Calculated properties

rev-vdW-DF2 on r2SCAN+rVV10 geometries predicts that one Fe atom on free-standing monolayer 1H-WS2 with a vacancy of one W and three of its S neighbours (cut from the upper face) (remark: the same calculation in r2SCAN+rVV10 missed its lab check) has a binding energy (at its deepest site, against the free atom, positive if bound) of 5.65 eV and an energy relative to an adatom on the pristine sheet (at its deepest site) of -3.70 eV.
ωB97X-D3(BJ) predicts that gaseous ZrHF2⁺ (singlet, cation of: difluorohydridozirconium) has a Hirshfeld charge on the Zr atom of 1.42 e, a Hirshfeld charge on the H atom of -0.09 e and a Hirshfeld charge on each F atom of -0.17 e.
r2SCAN-D4//ωB97X-D3(BJ) gives gaseous SiCl2(NMe2) (name: dichloro(dimethylamido)silicon) (remark: not checked against measurements) a vertical ionization energy of 7.70 eV, an adiabatic ionization energy of 6.75 eV, a vertical electron affinity of 0.93 eV, an adiabatic electron affinity of 2.06 eV and an anion vertical detachment energy of 3.01 eV.
harmonic transition-state theory on rev-vdW-DF2 predicts that splitting of chemisorbed SiH₂I₂ into adsorbed SiH₂I and an iodine adatom on Si-terminated NiSi₂(111) (remark: this method missed its lab check on barriers) has a log10 of the forward rate constant in s⁻¹ (200 °C) of 10.3, a log10 of the forward rate constant in s⁻¹ (300 °C) of 10.7, a log10 of the forward rate constant in s⁻¹ (400 °C) of 10.9, a log10 of the backward rate constant in s⁻¹ (300 °C, per site at unit coverages) of 1.1 and a log10 of the reaction probability per collision from the gas (300 °C) of -1.8.
rev-vdW-DF2 gives gaseous GaC13H36N3Si2, the monomer of Ga2(hmds)2(C7H17N2)2H2 (C7H17N2 has SMILES CN(C)CC(C)(C)C[NH-]) (from the crystal with space group P21/c, 2 formula units per primitive cell) a dipole moment of 4.35 D.
rev-vdW-DF2//r2SCAN+rVV10 predicts that the etch step (*Si)GeH3 + H(g) → *Si• + GeH4(g) (H• breaking the last Ge-Si back bond, from the Ge side; once the site has reacted with 2 H2) on Si0.5Ge0.5(100)-(2×1), with one H on each dimer atom (at a site where one Ge atom starts bonded to H at 1.53, H at 1.53, H at 1.54, Si at 2.39 Å, 1.22 nm² cell) (remark: r2SCAN+rVV10 missed its lab check on barriers; no saddle was found; one random arrangement of the alloy; semilocal DFT tends to lower or remove radicals' barriers) has an overall barrier (largest rise from any state to a later one, desorption included) of 0.25 eV.
HSE06 on r2SCAN geometries (VASP) predicts that Cd_Al at the (111) intrinsic stacking fault in aluminum nitride (F4̄3m, #216) (net charge -1 e) (remark: not checked against measurements; uncertain by about 0.02 eV from the potential step across the fault) has a segregation energy (on the site nearest the fault plane, negative if bound, from the side of the polar fault on which the guest's energy is lower) of 0.465 eV and a segregation energy (on the lowest site near the fault, negative if bound, from the side of the polar fault on which the guest's energy is lower) of -0.036 eV.
DFT (r2SCAN) gives an O atom (bonded to 3 Ga; 3.01 Å from the defect) at interstitial H (charge +1; as a hydroxyl; nearest metals Ga at 2.5 Å, Ga at 2.5 Å, Ga at 2.7 Å, Ga at 3.3 Å and Ga at 3.5 Å) in amorphous In-Ga oxide (In:Ga = 1:2) (remark: such values missed their lab check; a learned potential made the glass) a quadrupole coupling C_Q of ¹⁷O of 6.53 MHz and a field-gradient asymmetry η of 0.51.